When Li4GaRhO6 (C2) is calculated with r2SCAN, the mean atoms-in-molecules (AIM) charge on Li is 0.90 e, the mean atoms-in-molecules (AIM) charge on Ga is 1.96 e, the mean atoms-in-molecules (AIM) charge on Rh is 1.76 e and the mean atoms-in-molecules (AIM) charge on O is -1.22 e.
When Ge-fresnoite (barium titanium germanate) (P4bm) is calculated with r2SCAN, the main component Vzz of the EFG tensor at Ba is -15.7 ×10²¹ V/m², the EFG asymmetry parameter η at the Ba site is 0.32, the Ba NQCC (absolute value) is 89.7 MHz, the max. NQR freq. (Ba) is 45.6 MHz, the main component Vzz of the EFG tensor at Ti is 0.98 ×10²¹ V/m² and the EFG asymmetry parameter η at the Ti site is 0.00.